1. TiNbCo4 [P4122]: r2SCAN (remark: doubtful) calculated energy band gap 0.00 eV
2. CCdN2 [R-3m]: HSE03 calculated smallest direct gap 3.432 eV
3. Ta2W4C3N3 [P3m1]: r2SCAN volume 10.6 A^3/atom
4. BaCdSe4Ti [P21/m]: r2SCAN ρ 4.950 g/cm^3, mean nearest-neighbour distance 2.550 Å, unit-cell edge length a 6.413 Å, b-axis lattice constant 7.553 Å, lattice constant c 8.774 Å, angle between the a and c axes of the conventional cell 104.4 deg
5. Fe2Se4Zn [C2/m]: LDA density of electronic states g(E) within roughly 0.2 eV on either side of the Fermi level 0.637 states/eV per atom, spin polarization P close to the Fermi level -13.94 %, maximum local spin moment 1.221 μ_B
6. In12Mn [Im-3], at 2 GPa: PBEsol net magnetization 0.23 μ_B/atom
7. Al5Rh2Ta [I4/mmm]: PET-OMat-S (machine-learned potential) volume 15.0 A^3/atom
8. AlGaTe2 [P4/nmm]: LDA (remark: doubtful: the k-mesh, or the interpolation on it, may be too coarse) density of electronic states g(E) within roughly 0.2 eV on either side of the Fermi level 0.434 states/eV per atom